DFT results

Formula & Space group & Theory & Closest B–O contact distance [Å] & Closest Sc–O contact distance [Å] & Closest La–O contact distance [Å] \\
\hline
LaSc(BO3)2 & R-3 & r2SCAN & 1.38 & 2.11 & 2.47 \\